Simulation summary

HSE06 run on monoclinic Ba1 Bi1 Se3 (space group C2/m) (remark: without LO-TO splitting) finished: ω_max(Γ) = 253 cm^-1
r²SCAN run on cubic Co1 Pd1 V6 (space group Pm-3) finished: density of states within about 0.2 eV of the Fermi energy = 1.286 states/eV per atom